Task: estimate the DFT-r2SCAN result for cleavage on the (111) plane of AuAl2 (Fm-3m) (fluorite-type structure) (remark: this method missed its lab check; leaves out plastic flow and lattice trapping).
Answer: Griffith fracture toughness K_Ic 0.57 MPa m^0.5

Q: What does DFT-r2SCAN give for cleavage fracture on (210) planes in cubic Si (Fd-3m) (remark: this method missed its lab check; leaves out plastic flow and lattice trapping)?
A: The ideally brittle (Griffith) mode I toughness, minimised over crack front orientation is 0.74 MPa m^0.5 and the Griffith K_Ic for the toughest crack-front direction is 0.76 MPa m^0.5.

Q: What does DFT-r2SCAN give for cleavage fracture on (0001) planes in hexagonal SiC (P63mc) (4H polytype) (remark: this method missed its lab check; may depend on the slab's thickness; leaves out plastic flow and lattice trapping)?
A: The Griffith fracture toughness K_Ic is 1.87 MPa m^0.5.

Q: What does DFT-r2SCAN give for cleavage fracture on (110) planes in cubic GaSb (F-43m) (remark: this method missed its lab check; leaves out plastic flow and lattice trapping)?
A: The ideally brittle (Griffith) mode I toughness, minimised over crack front orientation is 0.307 MPa m^0.5 and the Griffith K_Ic for the toughest crack-front direction is 0.329 MPa m^0.5.

Q: What does DFT-r2SCAN give for cleavage on the (100) plane of Ga2O3 (C2/m) (β-gallia-type structure, axes b < c < a, β = 104°) (remark: this method missed its lab check; leaves out plastic flow and lattice trapping)?
A: The ideally brittle (Griffith) mode I toughness, minimised over crack front orientation is 0.53 MPa m^0.5 and the Griffith K_Ic for the toughest crack-front direction is 0.56 MPa m^0.5.

Task: estimate the DFT-r2SCAN result for cleavage fracture on (100) planes in cubic Nb (Im-3m) (remark: this method missed its lab check; leaves out plastic flow and lattice trapping).
Answer: ideally brittle (Griffith) mode I toughness, minimised over crack front orientation 0.64 MPa m^0.5 and Griffith K_Ic for the toughest crack-front direction 0.66 MPa m^0.5

Task: estimate the r²SCAN+rVV10 result for cleavage fracture on (0001) planes in hexagonal WSe2 (P63/mmc) (2H polytype) (remark: this method missed its lab check; leaves out plastic flow and lattice trapping).
Answer: Griffith fracture toughness K_Ic 0.135 MPa m^0.5

Task: estimate the DFT-r2SCAN result for cleavage fracture on (110) planes in cubic Rh (Fm-3m) (remark: this method missed its lab check; r2SCAN probably overstates the clean faces' magnetism; leaves out plastic flow and lattice trapping).
Answer: ideally brittle (Griffith) mode I toughness, minimised over crack front orientation 1.49 MPa m^0.5 and Griffith K_Ic for the toughest crack-front direction 1.57 MPa m^0.5

Q: What does DFT-r2SCAN give for cleavage fracture on (100) planes in monoclinic HfO2 (P21/c) (baddeleyite structure, axes a < b < c, β = 100°) (remark: this method missed its lab check; leaves out plastic flow and lattice trapping)?
A: The ideally brittle (Griffith) mode I toughness, minimised over crack front orientation is 1.07 MPa m^0.5 and the Griffith K_Ic for the toughest crack-front direction is 1.15 MPa m^0.5.

Task: estimate the DFT-r2SCAN result for cleavage fracture on (211) planes in cubic ZrC (Fm-3m) (remark: this method missed its lab check; may depend on the slab's thickness; a molecule has left the face, so the crystal has begun to decompose; r2SCAN probably overstates the clean faces' magnetism; leaves out plastic flow and lattice trapping).
Answer: ideally brittle (Griffith) mode I toughness, minimised over crack front orientation 1.54 MPa m^0.5 and Griffith K_Ic for the toughest crack-front direction 1.55 MPa m^0.5